First-principles data

## Q³ α-cristobalite SiO<sub>2</sub>(101) surface (4.9 SiOH nm⁻²), band of the umbrella of CH3 bonded to Si (3 modes per cell) at the reacting site before the step O-SiMe3* + Si2Cl6 → O-Si(SiCl3)Cl2* + SiMe3Cl (earlier: SiMe3(NMe2) binds at O-H and loses NMe2 as HNMe2; SiCl3 = trichlorosilyl), cell area 1.6 nm²
r²SCAN+rVV10 results
remark: such values missed their lab check in r2SCAN+rVV10
intensity-weighted band center in the harmonic approximation: 1272 cm⁻¹
harmonic frequency with H replaced by D: 1013 cm⁻¹